amorphous Al₂O₃ with 7.2×10¹⁴ OH/cm², MoOCl4 adsorbed on a full inhibitor layer of bis(dimethylamino)dimethylsilane (bound by SiMe2(NMe2)2 + H* → SiC4H12N* + C2H7N; 1.8 per nm²), less one molecule per cell,, 1.11 nm² supercell by r²SCAN+rVV10 (remark: not checked against measurements; one patch of a glass that a learned potential made; the slab has a lower form) -> ΔE_ads for the molecularly adsorbed state (negative = stable) -1.06 eV
amorphous SiO₂ with 4.1×10¹⁴ OH/cm², reaction O-[C3H9Si]* + SiH2(NEt2)2 → O-SiH2(NEt2)* + [C3H9Si]NEt2 (SiH2(NEt2)2 = bis(diethylamino)silane) at a full inhibitor layer of (dimethylamino)trimethylsilane (bound by SiMe3(NMe2) + H* → SiC3H9* + C2H7N; 2.8 per nm²), less one molecule per cell,, A = 1.45 nm², P = 10 Pa by transition-state theory on HSE06-D3(BJ)//r²SCAN+rVV10 (remark: not checked against measurements; from a constrained structure, not a true saddle; one patch of a glass that a learned potential made; the slab has a lower form; with estimated vibrations) -> common logarithm of the forward reaction rate coefficient (per second, from the adsorbed state) at 250 °C -10.2
glassy InGaZnO₄, O atom (bonded to 2 In and 1 Ga; to 3 In and 1 Ga without the defect; 3.10 Å from the defect) at an O vacancy holding one H (charge -1; as H on metal; the missing O was bonded to 3 In and 1 Zn; nearest metals In at 2.1 Å, Zn at 2.3 Å, In at 2.5 Å, In at 2.8 Å and Ga at 3.0 Å) by DFT (r2SCAN) (remark: such values missed their lab check; a learned potential made the glass; it may ionize in a larger cell; metals trap two of the electrons, and in HSE06 such forms are almost never as stable as charge +1; includes a lasting rearrangement of the glass) -> ¹⁷O C_Q 3.81 MHz, quadrupolar asymmetry 0.66
AlN(0001) with 0.75 ML NH₂ and 0.25 ML NH₃ together capping every top Al atom, Cl atom (bonded to Al; accepting an H bond from N) of intact adsorbed AlMe2Cl, coverage = 1.00/nm2 by HSE06 ΔSCF on r²SCAN+rVV10 geometries (remark: its lab check passed, but had no case like this; the slab has an unscreened polarization field; the slab's own field lowers the top's lines by roughly 0.55 eV against the substrate's) -> Cl 2p3/2 XPS peak position on a binding-energy scale zeroed at the adsorbate-free surface's vacuum level and calibrated with one measured line 202.41 eV
4H-silicon carbide, Ti_Si-Nᵢ, 4H polytype, charge -1, Cs symmetry, local vibrational mode: the highest of 4, an asymmetric C-N-Si stretch by DFT (r2SCAN) -> kinetic energy distribution (KED) fraction for the N atom in the defect 0.63, kinetic energy distribution (KED) fraction for one carbon atom 1.38 Å from the defect's nitrogen 0.32, kinetic energy distribution (KED) fraction for one silicon atom 1.62 Å from the defect's nitrogen 0.04, vibration angle of the defect's N atom with respect to the c-axis 8 degrees
surface step AlI₂* + CuI* → AlI₃* + Cu* on the aluminum-terminated (001) face of θ-CuAl₂ by rev-vdW-DF2 (remark: this method puts whole depositions too far uphill; the surface itself rearranges) -> reaction energy for separately adsorbed reactants and products 0.34 eV
symmetric TaN(001)/a-Al₂O₃/TaN(001) capacitor structure by DFT (PBEsol) (remark: one small model of the interface) -> areal Bader electron transfer to the metal gate (positive = gate gains electrons) -0.31 per nm²
wurtzite AlN with Mg on 16.7% of the cation sites and Ti on 16.7% of the cation sites, (0001) film at +1% biaxial strain, one quasi-random Al32Mg8Ti8N48 cell by r²SCAN+rVV10 -> volume per cation 22.22 Å3, c/a ratio 1.540, mean internal coordinate u 0.3910, σ_∥ (mean in-plane stress, tensile positive) 3.4 GPa
zinc(II) oxide, point defect Hf_Zn, [defect] = 1×10²⁰ cm⁻³, q = +2, ignoring scattering from mobile carriers by HSE06 (partly with r²SCAN force constants) + T-matrix and Boltzmann transport (remark: the same calculation in r2SCAN missed its lab check on dopants that give free carriers; the change in the bonds probably reaches beyond the atoms calculated) -> mean phonon-defect scattering rate at 1.5 THz (mass perturbation only) 5.2 ns⁻¹, mean phonon-defect scattering rate at 2 THz (mass perturbation only) 40 ns⁻¹, mean phonon-defect scattering rate at 3 THz (mass perturbation only) 36 ns⁻¹, mean phonon-defect scattering rate at 4 THz (mass perturbation only) 28 ns⁻¹
clean Si(001)-(2×1) with its surface layer replaced by Sb, reaction Ge (adatom) + Sb (top layer) → Ge (top layer) + Sb (adatom) (an adatom's exchange into the top layer), 2.36 nm² surface cell by r²SCAN+rVV10 -> lower bound on ν‡ (imaginary mode, absolute value) 49 cm-1
pair of neutral Mo and W atoms in vacuum, lowest-lying state found, measured from the free-atom dissociation limit by scalar-relativistic PBE0 (remark: not checked against measurements) -> energy relative to the separated atoms at R = 0.8 Å 617.0 eV, energy relative to the separated atoms at R = 0.9 Å 363.0 eV, energy relative to the separated atoms at R = 1 Å 214.6 eV
polar o-phase (Pca21) ZrO₂ (101) film with 8 layers of metal ions and vacuum on both sides, polar axis [001], HF-covered surfaces (3 HF/37 Å² each) by r²SCAN+rVV10 (remark: not checked against measurements; it may have no barrier to the lower form; only metastable) -> average bond distance in metal layer 7 counting from the positively polarised surface 2.156 angstrom, average bond distance in metal layer 8 counting from the positively polarised surface 2.085 angstrom
Si-H scission by F⁻ (aq., SiH(SiH₃)₂-H cluster for Si), no further explicit waters, etchant at 1 mol/L by DLPNO-CCSD(T)/CBS//B3LYP-D4 plus ωB97M-V/SMD solvation (remark: this method missed its lab check; with so few waters the separated reactants lie too high, so the etchant seems too reactive) -> Gibbs free energy of association of the separated reactants into the reactant complex at 25 °C 16.8 kJ mol⁻¹, Gibbs free energy of the product complex relative to the separated reactants at 25 °C 63.9 kJ mol⁻¹
Sn(tBu)(NMe2)3 adsorbed on bare Cu(111), molecular adsorption, coverage 0.67 nm⁻² by vdW-DF2 (remark: partly dissociated, with a bond stretched by over 18%; at best metastable, as a reacted form is lower in r2SCAN+rVV10) -> d_min(Sn_ads-Cu_surf) 2.75 angstrom
gas-phase dissociation GaH2(OSiMe3)⁻ → GaH(OSiMe3)⁻ + H by ωB97M-V//ωB97X-D3(BJ) (remark: not checked against measurements) -> E_diss at 0 K 2.01 eV
perovskite cell of 4 SrTiO₃ units with 1 of its strontium atoms replaced by barium, (110) film at -2% biaxial strain, space group Pmm2 by DFT (PBEsol) (remark: not checked against measurements; for one orientation of the dopants) -> strain energy with respect to the stress-free structure 50.2 meV per formula unit, mean in-plane stress (positive for tension) -7.2 GPa
the reaction SiClOC(CH3)(CHC(CH3)(O))* → acac* + SiCl* on Si-terminated MnP-type RhSi(011) (axes b < a < c), acac: acetylacetonate by harmonic transition-state theory on RPBE//rev-vdW-DF2 -> decadic logarithm of the forward rate coefficient in s⁻¹ at 200 °C 3.2, decadic logarithm of the forward rate coefficient in s⁻¹ at 300 °C 5.3, decadic logarithm of the forward rate coefficient in s⁻¹ at 400 °C 6.7, log10(k_rev/s⁻¹) at 300 °C, per site at unit coverages 12.7
(101̄0) surface of Ru by r²SCAN+rVV10 (remark: the slab's magnetism may be an artefact) -> E_vac − E_F 4.9 eV
Cu monomer on Mo(110) with a quarter of the first-layer atoms replaced by W by transition-state theory on PBEsol with r²SCAN+rVV10's prefactor (remark: not checked against measurements; the added element's arrangement is assumed) -> single-path hopping rate in the most favorable direction at 25 °C 2.6e+06 s⁻¹, single-path hopping rate in the most favorable direction at 100 °C 3.6e+07 s⁻¹, single-path hopping rate in the most favorable direction at 250 °C 7.2e+08 s⁻¹, single-path hopping rate in the most favorable direction at 400 °C 3.8e+09 s⁻¹
Lu4Ru7Ge6 in Im-3m, r2SCAN structure by hybrid DFT (HSE06) -> average Fermi velocity 3.52 ×10⁵ m/s
CsCl-type nickel monoaluminide, point defect Sn_Ni by RPBE (remark: not checked against measurements) -> one third of the trace of the isotropic elastic dipole tensor, Tr(P)/3 (positive if the defect expands the lattice) 14.8 eV
the aqueous cleavage of the Si-O bond of Si(NH2)2(OH)-OSiH3 (a cluster model of silicon oxynitride) by HF with H3O⁺, 3 further explicit waters, etchant at 1 mol/L, its parts already together, an alternative to the lowest path found, associative path by r²SCAN-D4/SMD//B3LYP-D4 (remark: this method missed its lab check; rough, as a constrained structure stands in for a saddle) -> largest free energy barrier at 25 °C measured from the reactants or any preceding minimum 39.9 kJ mol⁻¹
Si0.5Ge0.5(100)-(2×1), with one F on each dimer atom, etch step (*Ge)2(*SiF)GeF + F2(g) → (*Ge)2GeF2 + *SiF2 (F2 breaking the Ge-Si dimer bond), 1.22 nm² cell by rev-vdW-DF2//r²SCAN+rVV10 (remark: not checked against measurements; one random arrangement of the alloy) -> product energy with respect to the separated reactants -7.28 eV
tetragonal P42/nmc ZrO₂ with Be substituting 3.12% of the cation sites and charge-compensating vacancies on 1.56% of the O sites, +2% biaxial strain relative to the polar phase's (001) plane, lowest-energy orientation for this phase, one Zr₃₁BeO₆₃ SQS cell by DFT-LDA (remark: the same calculation in r2SCAN+rVV10 missed its lab check; the tetragonal cell is distorted, and is tetragonal only on average) -> one third of the trace of the static dielectric tensor at fixed strain 30.5, out-of-plane static dielectric constant (constant strain, c axis in plane) 35.1, smallest principal static relative permittivity, strain-clamped 18.3, intermediate principal value of the clamped static dielectric tensor 34.4, largest principal static dielectric constant at fixed strain 39.0
loss of one O atom from adsorbed OSiO to the Ir(211) surface, leaving SiO* and O* by RPBE//rev-vdW-DF2 (remark: not checked against measurements) -> reaction energy for separately adsorbed reactants and products -0.26 eV
amorphous multicomponent oxide with In, Ga and Zn cations in a mole ratio of 1:1:2, O atom (bonded to 1 In, 1 Ga and 1 Zn; to 1 In, 1 Ga and 2 Zn without the defect; 2.91 Å from the defect) at interstitial H (charge -1; as a hydroxyl; nearest metals Zn at 2.3 Å, Zn at 2.5 Å, Zn at 2.6 Å, In at 2.9 Å and Zn at 2.9 Å) by LAK on r²SCAN geometries (remark: such values missed their lab check; a learned potential made the glass; it may ionize in a larger cell; metals trap two of the electrons, and in HSE06 such forms are almost never as stable as charge +1; includes a lasting rearrangement of the glass; the sign means little, as η is near 1) -> ¹⁷O C_Q 3.61 MHz
monoclinic hafnium dioxide, point defect Cu_Hf, N↑ − N↓ equivalent to 1 μB at q = 0 and 2 μB at q = -1, higher-lying local minimum at q = 0 by DFT (r2SCAN) (remark: the same atoms are lower as another defect; may be a broken-symmetry spin state; the spin is unsure; the host also self-traps holes; such energies were too low in their lab check) -> E_abs for hole photoemission to the valence band from q = 0 (vertical) 0.90 eV
electron-induced heterolytic cleavage MoOCl₄ → MoCl₄⁺ + O⁻ in the gas phase by ωB97M-V//ωB97X-D3(BJ) (remark: not checked against measurements; unsure, as CCSD(T) disagrees) -> thermochemical threshold at 0 K 11.84 eV
TiO₂ (anatase, 8 f.u.) with Ti partially replaced by 1 La and 1 V, relaxed to zero stress, lowest-energy configuration sampled, SG P1, axes as in ideal anatase, a ≤ b by DFT (PBEsol) (remark: not checked against measurements; functionals give different space groups; includes local shifts around the defects) -> mean polar displacement Δ_Ti along a 0.062 angstrom, mean polar off-centring of titanium along the b axis 0.005 angstrom, mean polar off-centring of titanium along the c axis 0.056 angstrom
H_i in the interfacial region of SiO₂ on Si(110), 0.1 Å deep in the Si from interface 2, bonds to 2 Si at charge +1 vs. 1 Si at charge -1 by TASK (remark: one site in one model; its depth differs with its charge; the same calculation in HSE06 missed its lab check) -> ε(+1/-1) − E_VBM, Si 0.54 eV
sublimation of 2 mol of solid ZnCl₂ to 1 mol of gaseous Zn₂Cl₄, framework structure, space group I-42d, 2 formula units per primitive cell by r²SCAN+rVV10//rev-vdW-DF2 (remark: the same calculation in rev-vdW-DF2 missed its lab check on differences between like compounds) -> static sublimation energy without vibrational contributions 216.8 kJ mol⁻¹, sublimation enthalpy ΔH_sub at 298 K 211.9 kJ mol⁻¹
amorphous In-Ga-Zn oxide (In:Ga:Zn = 5:1:3), mean spectrum of 8 random O atoms, defect-free, quenched sample 2, 1 eV broadening, energy scale calibrated to ZnO's measured peak by r²SCAN with half a core hole (remark: such values missed their lab check; a learned potential made the glass) -> O K-edge absorption onset at a cross section of 0.25 Mb 531.61 eV, normalized first moment of the O K-edge XAS spectrum over 528–548 eV 538.60 eV, photon energy at the only peak of the oxygen K-edge X-ray absorption spectrum 537.1 eV